Calculated properties

| Crystal | Space group | Theory | Result |
|---|---|---|---|
| Ag2CdSiTe4 | I-42m | DFT-HSE06 | theoretical energy band gap 1.1 eV |
| orthorhombic Dy2SrO4 | #62 | DFT-r2SCAN | atomic volume 15 Å^3/atom |
| orthorhombic LaAsS3 | #33 | DFT-r2SCAN | theoretical energy band gap 1.4 eV |
| tetragonal Zr3SiO8 | #121 | DFT-r2SCAN | net magnetization 0.0 μB/atom |
| rhombohedral YNa2RbI6 | #146 | r2SCAN+rVV10 | bulk modulus 15 GPa |
| tetragonal Sc3K5F14 | #128 | DFT-HSE06 | theoretical energy band gap 8.9 eV |
| ZnMnF5 | C2/c | r2SCAN+U | formation enthalpy -2.7 eV per atom |
| Sr2ZnGeSi2 | P63/mmc | DFT-r2SCAN | density 4.30 g/cm^3; ΔE vs. competing phases 43 meV atom⁻¹; cohesive energy per atom 3.54 eV per atom; electronic density of states at the Fermi level N(EF) 0.33 per eV per atom |